DFT results

Task: estimate the MS0 result for Al2Mn3PdZr2 in P3m1, No. 156 (no spin) (remark: doubtful: it includes the strain energy of another functional's geometry).
Answer: E − E_FM (FM-initialized reference) 522.0 meV per Mn atom

Task: estimate the r²SCAN result for AuMnZn6 in P4/mmm, No. 123 (no spin) (remark: doubtful: it includes the strain energy of another functional's geometry).
Answer: E − E_FM (FM-initialized reference) 1477 meV per Mn atom

Q: What does optB88-vdW give for F6Mn2Pb in P-31m, No. 162 (no spin)?
A: The E − E_FM (FM-initialized reference) is 2502 meV per Mn atom.

Task: estimate the r2SCAN+rVV10 result for MnO6PdPt in P-31c, No. 163 (no spin).
Answer: E − E_FM (FM-initialized reference) 2381 meV per Mn atom

Task: estimate the r²SCAN result for Ag6MnPt2 in Immm, No. 71 (spins alternating (110) planes) (remark: doubtful: it includes the strain energy of another functional's geometry).
Answer: E − E_FM (FM-initialized reference) 51.72 meV per Mn atom

Task: estimate the AM05 result for Ge2Mn6P in P-62m, No. 189 (no spin) (remark: doubtful: it includes the strain energy of another functional's geometry).
Answer: E − E_FM (FM-initialized reference) 168.6 meV per Mn atom

Q: What does LDA give for Ga3Mn2 in P4/m, No. 83 (no spin) (remark: doubtful: it includes the strain energy of another functional's geometry)?
A: The E − E_FM (FM-initialized reference) is 101.0 meV per Mn atom.

Q: What does HSE give for Mn5Sc4W in P4/mmm, No. 123 (no spin) (remark: doubtful: it includes the strain energy of another functional's geometry)?
A: The E − E_FM (FM-initialized reference) is 1204 meV per Mn atom.

Q: What does MS-PBEl give for Mn2PdAl3 in P4/mmm (spins alternating (110) planes) (remark: doubtful: it includes the strain energy of another functional's geometry)?
A: The E − E_FM (FM-initialized reference) is 150.2 meV per Mn atom.

Q: What does AM05 give for Hg2MgMn2Te5 in Cm, No. 8 (no spin) (remark: doubtful: it includes the strain energy of another functional's geometry)?
A: The E − E_FM (FM-initialized reference) is 1746 meV per Mn atom.

Q: What does LDA give for Mn4Se8Sn in R-3m, No. 166 (spins alternating (10-10) planes) (remark: doubtful: it includes the strain energy of another functional's geometry)?
A: The E − E_FM (FM-initialized reference) is 6.17 meV per Mn atom.

Task: estimate the r²SCAN result for Ge4MnS5 in I4, No. 79 (spins alternating (110) planes) (remark: doubtful: it includes the strain energy of another functional's geometry).
Answer: E − E_FM (FM-initialized reference) 10.10 meV per Mn atom

Q: What does LDA give for MnO4 in P2/m (spins alternating (010) planes) (remark: doubtful: it includes the strain energy of another functional's geometry)?
A: The E − E_FM (FM-initialized reference) is -76.71 meV per Mn atom.

Task: estimate the r²SCAN result for AlIn3Mn6Sn2Zr in P-6m2, No. 187 (spins alternating (0001) planes) (remark: doubtful: it includes the strain energy of another functional's geometry).
Answer: E − E_FM (FM-initialized reference) 12.40 meV per Mn atom

Task: estimate the rMS-RPBEl result for ordered MnPt5As0.5P0.5 in I4/mmm, No. 139 (no spin) (remark: doubtful: it includes the strain energy of another functional's geometry).
Answer: E − E_FM (FM-initialized reference) 2453 meV per Mn atom

Task: estimate the LDA result for trimanganese silicide in Pm-3n, No. 223 (spins alternating (111) planes) (remark: doubtful: it includes the strain energy of another functional's geometry).
Answer: E − E_FM (FM-initialized reference) 4.88 meV per Mn atom